Simulation summary

Sc5Sn3 (space group P63/mcm) by DFT (r2SCAN) => u_rms of Sc along c at 298 K 0.089 Å, Sc RMS displacement ⊥ c at 298 K 0.086 Å, u_rms of Sn along c at 298 K 0.093 Å, Sn RMS displacement ⊥ c at 298 K 0.074 Å
antimony trisulfide (space group C2/m), positive charge carriers (holes) by HSE06+SOC => Seebeck coefficient (1e+18 cm⁻³ doping, 300 K) 626 μV/K, Seebeck coefficient (1e+19 cm⁻³ doping, 300 K) 429 μV/K, Seebeck coefficient (1e+20 cm⁻³ doping, 300 K) 238 μV/K, Seebeck coefficient (1e+21 cm⁻³ doping, 300 K) 65 μV/K